{"formula": "ZrSSe", "sg": "Imma", "case": "(110) surface, 5.3 Å film", "xc": "PBE", "surface energy σ [J m⁻²]": 0.40}
{"formula": "monoclinic ordered GeS0.2Se0.4Te0.4", "sg": "Cm, monoclinic", "case": "(010)-oriented surface, 4.0 Å film", "xc": "revTPSS", "remark": "doubtful: it includes the strain energy of another functional's geometry", "surface energy σ [J m⁻²]": 0.18}
{"formula": "MgCd2ZnS2O2", "sg": "Amm2", "case": "(110) surface, 7.0 Å film", "xc": "r2SCAN", "remark": "doubtful: it includes the strain energy of another functional's geometry", "surface energy σ [J m⁻²]": 0.77}
{"formula": "hexagonal AgCo", "sg": "P-6m2, hexagonal", "case": "(11-20)-oriented surface, 6.8 Å film", "xc": "MACE-MPA-0 (machine-learned potential)", "surface energy σ [J m⁻²]": 0.86}